Task: estimate the r²SCAN ΔSCF on r²SCAN+rVV10 geometries result for a surface In atom (bonded to 5 O, and to N of the adsorbate; 1.2 Å below the adsorbate-free surface's top heavy atom) beside intact adsorbed SiMe3(NMe2) on bare (111) slab of bixbyite-phase In₂O₃ (coverage 0.56 × 10¹⁴ cm⁻²) (remark: its lab check passed, but had no case like this).
Answer: In 3d5/2 binding energy shift relative to the substrate peak 0.14 eV, initial-state In 3d5/2 chemical shift referenced to the substrate signal 0.13 eV and relaxation contribution to the In 3d5/2 chemical shift with respect to the substrate peak 0.01 eV